Simulation summary

Calculations on Al4 Ni3 Ti1 in I4/mmm with GGA-PBEsol yield a mean density of states in a window of roughly ±0.2 eV centred on E$_F$ of 0.656 states/eV per atom, a spin polarisation of the electronic states near the Fermi level of 4.88 %, a Voigt–Reuss–Hill shear modulus of 78.26 GPa, a Young's modulus E in the Hill approximation of 199.4 GPa, a single-crystal elastic constant C11 of 245.4 GPa and a single-crystal elastic constant C12 of 73.19 GPa.
Calculations on Ge2 Lu2 Mg1 in P4/mbm with HSE yield a mean density of states in a window of roughly ±0.4 eV centred on E$_F$ of 0.207 states/eV per atom.
With GGA-PBEsol, we obtain for Y substituting for Ca in CaAl3Ge in P1 (1 in 5) an a of 4.198 Å, a unit cell dimension b of 4.209 Å, a cell parameter along the c axis of 6.314 Å, a mean dopant–neighbour distance over the 16 closest atoms of 3.364 Å and a ΔV/V (per-atom volumes) of -1.220 %.
Calculations on ordered MgAs$_{0.75}$P$_{1.25}$ in P1 with r²SCAN yield a mass density of 2.702 g cm⁻³, a mean NN distance of 2.352 Å, an a of 5.375 Å, a unit cell dimension b of 5.458 Å, a cell parameter along the c axis of 9.990 Å and an average distance from P to its 2 nearest neighbors of 2.263 Å.
Calculations on Ga1 Ni1 Pd1 Sc1(110) surface in F$\bar{4}$3m (film 8.7 angstroms in thickness) with r²SCAN yield a work function of 3.93 eV.
Calculations on Cr1 V3(110) surface in P4/mmm (film 4.1 angstroms in thickness) with HSE yield a mean density of states in a window of roughly ±0.2 eV centred on E$_F$ of 1.130 states/eV per atom.
Calculations on In1 N4 P1 Zn2 in Pmn2$_1$ with GGA-PBEsol yield an electron effective mass m* of 0.25 m_e.
Calculations on the Ge$_\text{Sn}$ defect in Sc5 Sn3 in P6$_3$/mcm (16.7% Ge doping) with r²SCAN yield a mean density of states in a window of roughly ±0.4 eV centred on E$_F$ of 0.654 states/eV per atom.
With PBEsol+DMFT, we obtain for the Sn$_\text{Ni}$ defect in Ni (on 1 of 27 sublattice sites) a largest persistent d-electron local moment in the paramagnet of 0.331 μ_B and a highest instantaneous on-site magnetic moment of the d electrons of 1.046 μ_B.
Calculations on Cd2 Ga1 Li1 Te4 in I$\bar{4}$2m with PBEsol+D3(BJ) yield a hole effective mass (harmonic mean over directions) of 0.272 m_e, a Voigt–Reuss–Hill shear modulus of 12.98 GPa, a Young's modulus E in the Hill approximation of 35.09 GPa, a single-crystal elastic constant C11 of 50.49 GPa, a single-crystal elastic constant C12 of 32.53 GPa and a single-crystal elastic constant C13 of 34.85 GPa.
Calculations on In5GaAs2Sb4 in Cm with r²SCAN yield a volume of 31.8 Å³ per atom.
With r²SCAN, we obtain for Mn substituting for Sn (next to 2 Ge and 2 Sn) in Sn2Ge3 in C2 (1 in 12) a substitutional energy of 1.21 eV.
Calculations on Cs1 O4 Rb2 Tc1 in I$\bar{4}$2m with TPSSh yield a calculated bandgap of 1.60 eV.
With HSE06+D3, we obtain for Cd1 I4 Pb1 in C2/m a volume of 40.9 Å³ per atom.
With PBEsol+DMFT, we obtain for NbWS2Se2 in C2/m a largest persistent d-electron local moment in the paramagnet of 0.155 μ_B, a highest instantaneous on-site magnetic moment of the d electrons of 1.692 μ_B and a QP mass enhancement of 1.062.
With HSE, we obtain for the (100) surface of Ca2In3 in Fdd2 (8.1 Å film) a work function of 3.40 eV.
Calculations on the neutral Ti$_\text{Co}$ defect (site 1 of 3) in Co9 Ti2 W1 in R3m (36-atom supercell) with r²SCAN yield a mean outward displacement of first-shell atoms from the defect site of 0.058 Å and a displacement d$_{max}$ of the most displaced host atom of 0.168 Å.
With GGA-PBEsol, we obtain for Ag1 Cu4 Hf4 Pd3 in I4mm a bulk modulus B$_0$ of 163 GPa.
With HSE03, we obtain for Ge2 N8 Si1 Zr3 in Imm2 a calculated largest gap near E$_F$ of 1.992 eV and a calculated E$_{LUMO}$ − E$_{HOMO}$ of 1.992 eV.
Calculations on Ca1 Y1 Zn10 in Pmmm with r²SCAN yield a mean density of states in a window of roughly ±0.4 eV centred on E$_F$ of 0.297 states/eV per atom.
With PBEsol+SOC, we obtain for HfTiNbMn3 in I4/mmm a mean density of states in a window of roughly ±0.4 eV centred on E$_F$ of 0.928 states/eV per atom, a largest local spin magnetic moment μ$_{spin}$ of 1.551 μ_B and a maximum on-site orbital magnetic moment (absolute value) of 0.010 μ_B.
With HSE, we obtain for the neutral Zn$_\text{Te}$ defect in Be1 Se2 Te1 Zn2 in P3m1 (24-atom supercell) a calculated largest gap near E$_F$ of 1.837 eV.
Calculations on Cu7Zn in Fm-3m with HSE yield a mean density of states in a window of roughly ±0.4 eV centred on E$_F$ of 0.219 states/eV per atom.
Calculations on a slab cut parallel to the (10$\bar{1}$0) plane of Mn1 Ni5 (~7 Å slab cut parallel to {11-20} of the hexagonal parent structure, with Co occupying the outermost Ni sites) with vdW-DF-cx yield a work function of 4.18 eV.